Calculated properties

Crystal	Space group	Functional	Volume [Å³/atom]
HfSn2SiO8	C2	MACE-MPA-0 (machine-learned potential)	22
Nb₄AsP₃	No. 1	PBE	16
PdNi₃	No. 11	PBEsol	12
LiSrIn₃P₄	No. 215	PBE+D3	27
LaLuY₂O₆	No. 8	MACE-MPA-0+D3(BJ) (machine-learned potential)	14
HfZrBr8	P2	r2SCAN+D3(BJ)	32
Sr₃Sc₂S₆	No. 139	PBEsol	25
HfZrO₄	No. 12	r2SCAN	14